PBEsol on HSE06 geometries predicts that Ge on Al's site next to a vacancy of N in wurtzite AlN (space group P63mc) (charge -1, spin 1/2, about Cs symmetry) (remark: this charge is never the stable one) has a net spin on all the Al atoms of 0.59 electrons, a net spin on all the Ge atoms of 0.10 electrons and a net spin on all the N atoms of 0.32 electrons.

r2SCAN on HSE06 geometries predicts that the Zr–H complex (Zr(Al)–H(i)) in alpha-alumina (space group R-3c, rhombohedral) (q = +1, S = 1/2, approximately C1 symmetry) (remark: this charge is never the stable one) has a net spin on all the Al atoms of 0.01 electrons, a net spin on all the H atoms of 0.53 electrons, a net spin on all the O atoms of 0.35 electrons and a net spin on all the Zr atoms of 0.11 electrons.